H2SeCl (P1) / DFT-LDA (remark: doubtful) / lowest optical phonon frequency at Γ (imaginary shown as negative): 47.59 1/cm